Calculated properties

[revTPSS] ordered PbSe0.5Te0.5(110) surface (space group #10), d_slab = 11.5 Å: electron affinity (EA) = 4.02 eV
[DFT (PBEsol)] Fe2PVO7, (010) film, about 8 Å thick ({11-20} on the underlying hexagonal axes), with Se for the outermost O: maximum local spin moment = 3.375 μ_B